Calculated properties

Task: estimate the DFT-LDA result for orthorhombic Al3GaSb2As2 (Amm2, No. 38) (remark: doubtful: it includes the strain energy of another functional's geometry).
Answer: energy of mixing from Al2SbAs and Ga2SbAs in the Cmmm structure 5.580 meV/atom